Calculated properties

According to LAK on r²SCAN geometries, a Ga atom (bonded to 4 O; 3.57 Å from the defect) at an O vacancy (charge +2; the missing O was bonded to 2 In and 1 Ga; nearest metals In at 2.3 Å, In at 2.5 Å, Ga at 3.0 Å, In at 3.2 Å and Ga at 3.4 Å) in amorphous InGaZnO4 (remark: such values missed their lab check; a learned potential made the glass) has a quadrupole interaction constant C_Q of the ⁷¹Ga nucleus of 14.2 MHz.